Simulation summary

1. fluorinated (0001)-oriented alpha-phase Al2O3, fluorine areal density 15.3×10¹⁴ cm⁻², ligand transfer F* + In(CH3)3 → CH3* + InF(CH3)2, which hands CH3 to a top Al atom (originally bonded to 3 O and 3 F), A = 1.37 nm² per surface cell: r2SCAN+rVV10 C-Al distance at the transition state (a bond that the reaction forms) 2.22 Å, In-F distance at the transition state (a bond that the reaction forms) 2.41 Å, In-C distance at the transition state (a bond that the reaction breaks) 2.36 Å, F-Al distance at the transition state (a bond that the reaction breaks) 1.78 Å, lower bound on the transition state's imaginary frequency 82 cm-1